Calculated properties

According to DFT-r2SCAN, UAsS in P4/nmm, no. 129 has a sizes of spin moments (with spin-orbit coupling, U) of 2.22 μB and a net spin moment (with spin-orbit coupling) of 2.51 μB per formula unit.